At the LAK on r2SCAN geometries level, a Zn atom (with a share of the trapped electrons; neighbours O at 2.02, 2.04 and 2.13 Å; nearest metal In at 2.61 Å; 1.7 Å from the defect) at an O vacancy holding one H (charge -1; as H on metal; the missing O was bonded to 3 In and 1 Zn; nearest metals Zn at 1.7 Å, In at 2.0 Å, In at 2.3 Å, In at 2.3 Å and Zn at 3.0 Å) in amorphous InGaZnO<sub>4</sub> (remark: such values missed their lab check; a learned potential made the glass; it may ionize in a larger cell; metals trap two of the electrons, and in HSE06 such forms are almost never as stable as charge +1; the sign means little, as η is near 1) shows a quadrupole coupling C_Q of ⁶⁷Zn of -19.5 MHz and a field-gradient asymmetry η of 0.95.